Calculations on gadolinium-155 Mössbauer spectra of monoclinic GdSiO3(OH) (space group P21/c) with r²SCAN yield a Gd isomer shift relative to the SmPd3 source of 0.55 mm/s, a quadrupolar coupling constant at the Gd nucleus of -8.11 mm/s, a Gd-site Vzz of -18.4 ×10²¹ V/m² and an asymmetry parameter η of the Gd EFG tensor of 0.90.